DFT results

* the aqueous cleavage of the Ge-S bond of Ge(OH)3-SGeH3 (a cluster model of sulfur-passivated germanium) by H3PO4, 3 further explicit waters, etchant at 1 mol/L, an alternative to the lowest path found, associative path: ωB97M-V/SMD//B3LYP-D4 (remark: this method missed its lab check) Gibbs energy barrier at 25 °C (largest rise from the reactants or any minimum reached first) 87.5 kJ/mol
* HF-mediated hydrolytic cleavage of the Si–F bond of Si(OH)2F-F in water, 3 additional explicit H₂O, etchant at 1 mol L⁻¹, associative reaction path: DLPNO-CCSD(T)/CBS//B3LYP-D4 plus ωB97M-V/SMD solvation (remark: this method missed its lab check) Gibbs energy barrier at 25 °C (largest rise from the reactants or any minimum reached first) 70.7 kJ/mol, log10 of the Eyring rate per bond in s⁻¹ (25 °C, 1 mol/L of etchant) 0.4
* reaction of HF2⁻ with Ge(GeH3)2(OH)-H (a germanium cluster model) in water that breaks the Ge–H bond, 3 additional explicit water molecules, 1 M etchant, direct pathway without an adduct, not the lowest path found: r2SCAN-D4/SMD//B3LYP-D4 (remark: this method missed its lab check; ωB97M-V's barriers for Ge and SiGe are far above those from measured etch rates) Gibbs energy barrier at 25 °C (largest rise from the reactants or any minimum reached first) 102.7 kJ/mol
* the aqueous cleavage of the Si-N bond of Si(NH2)3-NHBH2 (a cluster model of SiBN) by acid hydrolysis with H3O⁺, 3 further explicit waters, etchant at 1 mol/L, associative path: PBE0-D3(BJ)/SMD//B3LYP-D4 (remark: this method missed its lab check; probably overstates the barrier, as another protonated group would leave first; ωB97M-V's Si-N barriers are far below those from measured etch rates) Gibbs energy barrier at 25 °C (largest rise from the reactants or any minimum reached first) 113.8 kJ/mol, log10 of the Eyring rate per bond in s⁻¹ (25 °C, 1 mol/L of etchant) -7.1
* the aqueous cleavage of the Ge-Si bond of Ge(SiH3)(OH)2-SiH3 (a cluster model of SiGe) by H2F3⁻, 3 further explicit waters, etchant at 1 mol/L, an alternative to the lowest path found, associative path: PBE0-D3(BJ)/SMD//B3LYP-D4 (remark: this method missed its lab check; ωB97M-V's barriers for Ge and SiGe are far above those from measured etch rates) Gibbs energy barrier at 25 °C (largest rise from the reactants or any minimum reached first) 141.0 kJ/mol
* attack of H3PO4(aq) that breaks the Si–N bond of Si(NH2)2F-NHSiH3 (a cluster representing silicon nitride), 2 additional explicit H₂O, etchant at 1 mol L⁻¹, associative reaction path: r2SCAN-D4/SMD//B3LYP-D4 (remark: this method missed its lab check; probably overstates the barrier, as another protonated group would leave first; ωB97M-V's Si-N barriers are far below those from measured etch rates) Gibbs energy barrier at 25 °C (largest rise from the reactants or any minimum reached first) 22.2 kJ/mol, log10 of the Eyring rate per bond in s⁻¹ (25 °C, 1 mol/L of etchant) 8.9
* Si-N bond breaking by H2O (aqueous, Si3N4 cluster model Si(NH2)2F-NHSiH3), extra explicit H2O: 3, medium: pure water, mechanism: associative: ωB97M-V/SMD//B3LYP-D4 (remark: this method missed its lab check; ωB97M-V's Si-N barriers are far below those from measured etch rates) Gibbs energy barrier at 25 °C (largest rise from the reactants or any minimum reached first) 64.3 kJ/mol, log10 of the Eyring rate per bond in s⁻¹ (25 °C, in pure water) 1.5
* aqueous cleavage of the Si-O bond of Si(OSi(OH)3)2F-OSi(OH)3 (a cluster model of SiO2) by F⁻, 3 additional explicit H₂O, etchant at 1 mol L⁻¹, associative reaction path: ωB97M-V/C-PCM//B3LYP-D4 (remark: this method missed its lab check) Gibbs energy barrier at 25 °C (largest rise from the reactants or any minimum reached first) 72.4 kJ/mol, log10 of the Eyring rate per bond in s⁻¹ (25 °C, 1 mol/L of etchant) 0.1
* SiF3–CH3 + HF2⁻(aq) (Si–C cleavage, low-k SiCOH cluster model), 3 additional explicit H₂O, etchant at 1 mol L⁻¹, associative reaction path: DLPNO-CCSD(T)/CBS//B3LYP-D4 plus ωB97M-V/SMD solvation (remark: this method missed its lab check) Gibbs energy barrier at 25 °C (largest rise from the reactants or any minimum reached first) 120.2 kJ/mol, log10 of the Eyring rate per bond in s⁻¹ (25 °C, 1 mol/L of etchant) -8.3
* aqueous-phase oxidation by peroxyacetic acid of the Si-Si bond in silicon modeled as a SiH2(OH)-Si(OH)3 cluster, 3 additional explicit water molecules, 1 M etchant, stepwise oxidation: PBE0-D3(BJ)/SMD//B3LYP-D4 (remark: this method missed its lab check) Gibbs energy barrier at 25 °C (largest rise from the reactants or any minimum reached first) 70.6 kJ/mol, log10 of the Eyring rate per bond in s⁻¹ (25 °C, 1 mol/L of etchant) 0.4
* the aqueous cleavage of the Si-H bond of Si(SiH3)3-H (a cluster model of silicon) by F⁻ with NH4⁺, 3 further explicit waters, etchant at 1 mol/L, its parts already together, associative path: LC-ωPBE-D3(BJ)/SMD//B3LYP-D4 (remark: this method missed its lab check) Gibbs energy barrier at 25 °C (largest rise from the reactants or any minimum reached first) 106.0 kJ/mol, log10 of the Eyring rate per bond in s⁻¹ (25 °C, 1 mol/L of preassociated etchant) -5.8
* the aqueous cleavage of the Si-H bond of SiH(SiH3)2-H (a cluster model of silicon) by HF2⁻, 4 further explicit waters, etchant at 1 mol/L, associative path: PBE0-D3(BJ)/SMD//B3LYP-D4 (remark: this method missed its lab check) Gibbs energy barrier at 25 °C (largest rise from the reactants or any minimum reached first) 77.5 kJ/mol, log10 of the Eyring rate per bond in s⁻¹ (25 °C, 1 mol/L of etchant) -0.8
* water-induced Si–Si bond scission in the SiH2F-SiH3 cluster model of silicon in aqueous solution, extra explicit H2O: 3, medium: pure water, mechanism: associative: r2SCAN-D4/SMD//B3LYP-D4 (remark: this method missed its lab check; the vibrations don't confirm a saddle) Gibbs energy barrier at 25 °C (largest rise from the reactants or any minimum reached first) 84.0 kJ/mol, log10 of the Eyring rate per bond in s⁻¹ (25 °C, in pure water) -1.9
* aqueous cleavage of the Zn-O bond of Zn(OH)(H2O)2-OZn(OH)(H2O)2 (a cluster model of an oxide of In, Ga, Zn or Sn, such as IGZO or ITO) by acetic acid, with 3 extra explicit water molecules and 1 M etchant, route where the new group first attaches to the metal: ωB97M-V/C-PCM//B3LYP-D4 (remark: this method missed its lab check; the metal has fewer neighbors than in many solids, so may react far more easily than its film; the metal may hold too few waters; ωB97M-V's barriers on metals are below measured ones; forms with a further bridge, which can be much lower, were left out) Gibbs energy barrier at 25 °C (largest rise from the reactants or any minimum reached first) 31.4 kJ/mol, log10 of the Eyring rate per bond in s⁻¹ (25 °C, 1 mol/L of etchant) 7.3
* Si-N scission by HF with H3O⁺ (aqueous, H-rich nitride or polysilazane cluster model SiH3-NHSiH3), 3 additional explicit water molecules, 1 M preassociated etchant, alternative associative pathway, not the lowest path found: r2SCAN-D4/SMD//B3LYP-D4 (remark: this method missed its lab check; rough, as a constrained structure stands in for a saddle; ωB97M-V's Si-N barriers are far below those from measured etch rates) Gibbs energy barrier at 25 °C (largest rise from the reactants or any minimum reached first) 38.5 kJ/mol
* the aqueous cleavage of the Si-C bond of Si(CH3)3-CH3 (a cluster model of a low-k organosilicate) by HF2⁻, 3 further explicit waters, etchant at 1 mol/L, direct path with no adduct: r2SCAN-D4/SMD//B3LYP-D4 (remark: this method missed its lab check; B3LYP-D4 and ωB97M-V disagree, so the saddle may be misplaced) Gibbs energy barrier at 25 °C (largest rise from the reactants or any minimum reached first) 167.6 kJ/mol, log10 of the Eyring rate per bond in s⁻¹ (25 °C, 1 mol/L of etchant) -16.6